Calculated properties

DFT (PBE) gives Zn$_{2}$SiO$_{4}$-II (sheared by +6.75% between the [110] and [001] axes) a mean distance to the nearest neighbour of 1.745 Å, a shortest distance from Zn to its first shell of neighbours of 1.967 Å and a longest distance from Zn to its first shell of neighbours of 2.039 Å.
DFT (PBEsol) predicts that Al4 Ga1 Sb5 (Imm2) (+1.5% equibiaxial strain in (100), other strain components zero) has a mean distance to the nearest neighbour of 2.686 Å, a shortest distance from Ga to its first shell of neighbours of 2.678 Å and a longest distance from Ga to its first shell of neighbours of 2.684 Å.
DFT (PBE) gives As3 In8 P5 (Pm) ([100] axis strained by +2.4%, remaining dimensions unchanged) a mean distance to the nearest neighbour of 2.610 Å, a shortest distance from As to its first shell of neighbours of 2.664 Å and a longest distance from As to its first shell of neighbours of 2.706 Å.
r2SCAN meta-GGA gives Bi1 Li6 Sb1 (R$\bar{3}$m) (remark: doubtful) a mean distance to the nearest neighbour of 2.834 Å and a shortest distance from Li to its first shell of neighbours of 2.823 Å.
DFT (PBEsol) predicts that Hf1 O3 Sr1 (Pnma) (+3.6% equibiaxial strain in (001), other strain components zero) has a mean distance to the nearest neighbour of 2.208 Å, a shortest distance from O to its first shell of neighbours of 2.105 Å and a longest distance from O to its first shell of neighbours of 2.137 Å.
DFT (PBEsol) gives C2 Ge1 Si1 (R3m) (same cell size and shape as SnSiC$_{2}$) a mean distance to the nearest neighbour of 2.005 Å and a mean distance from the Ge site to its 4 nearest neighbours of 2.069 Å.
DFT (PBE) predicts that a 2D slab of Mo1 Nb1 Se4 has a mean distance to the nearest neighbour of 2.563 Å, a height between the outermost atoms of 3.370 Å, a lattice constant a of 3.405 Å, a lattice constant b of 5.898 Å and a mean distance from the Nb site to its 6 nearest neighbours of 2.593 Å.
DFT (PBEsol) predicts that Ag1 Cr2 Cu1 O4 (C2/m) (sheared by +4.5% between the [100] and [010] axes) has a mean distance to the nearest neighbour of 1.940 Å, a shortest distance from O to its first shell of neighbours of 1.890 Å and a longest distance from O to its first shell of neighbours of 2.033 Å.
DFT (PBEsol) gives Hf1 Zr3 (P6$_{3}$/mmc) (+1.6% equibiaxial strain in (0001), other strain components zero) a mean distance to the nearest neighbour of 3.150 Å, a shortest distance from Zr to its first shell of neighbours of 3.150 Å and a longest distance from Zr to its first shell of neighbours of 3.239 Å.
PBE+D3(BJ) gives InTe (R3m) (+2.4% biaxial strain in the (0001) plane, other dimensions held) a mean distance to the nearest neighbour of 2.839 Å, a shortest distance from Te to its first shell of neighbours of 2.879 Å and a longest distance from Te to its first shell of neighbours of 2.882 Å.
DFT (PBEsol) predicts that a 2D slab of Ge1 Se2 Sn1 (both in-plane lattice constants changed by +4%) has a mean distance to the nearest neighbour of 2.588 Å, a height between the outermost atoms of 2.636 Å, a shortest distance from Se to its first shell of neighbours of 2.508 Å and a longest distance from Se to its first shell of neighbours of 3.256 Å.
DFT (PBEsol) gives Al6 Co1 Ni1 Ru1 (P3m1) (same cell size and shape as RuCoNiSi$_{6}$) a mean distance to the nearest neighbour of 2.323 Å and a mean distance from the Al site to its first shell of neighbours of 2.533 Å.